formula & symmetry & system & functional & result \\
\hline
beta-Sn & I41/amd & (100) surface, 14.8 Å film & DFT (PBE) & mean distance to the closest neighbouring atom 3.029 Å; slab thickness between the outermost nuclei 11.89 Å; min. internuclear distance 3.024 Å \\
B2 AlFe & - & (110) slab, t$_{film}$ = 8.0 Å & DFT (PBEsol) & mean distance to the closest neighbouring atom 2.485 Å; slab thickness between the outermost nuclei 6.564 Å; min. internuclear distance 2.470 Å \\
HfRe$_2$ & #194 & (10$\bar{1}$0) slab, t$_{film}$ = 13.6 Å & DFT (PBEsol) & mean distance to the closest neighbouring atom 2.680 Å; slab thickness between the outermost nuclei 11.86 Å; min. internuclear distance 2.491 Å \\
VSnS$_4$ & #12 & 2D slab, 1-layer slab & rVV10 & mean distance to the closest neighbouring atom 2.444 Å; separation of the outermost nuclei along the surface normal 2.899 Å; length of lattice vector a 3.503 Å; lattice parameter b 6.334 Å \\
Li2Ag5 & C2/m & (100) surface, 9.7 Å film & DFT (PBE) & mean distance to the closest neighbouring atom 2.802 Å; slab thickness between the outermost nuclei 8.703 Å; min. internuclear distance 2.754 Å \\
RhAl3 & Pm-3m & (111) surface, 13.3 Å film & DFT (PBEsol) & mean distance to the closest neighbouring atom 2.625 Å; slab thickness between the outermost nuclei 11.36 Å; min. internuclear distance 2.580 Å \\
ZrSSe & #160 & 2D slab, 2-layer & PBE+D3(BJ) & mean distance to the closest neighbouring atom 2.618 Å; separation of the outermost nuclei along the surface normal 9.449 Å; average spacing between neighboring layers 6.186 Å \\
Ta$_5$WC$_6$ & #65 & (010) slab, t$_{film}$ = 6.7 Å & DFT (PBE) & mean distance to the closest neighbouring atom 2.160 Å; slab thickness between the outermost nuclei 4.705 Å; min. internuclear distance 2.084 Å \\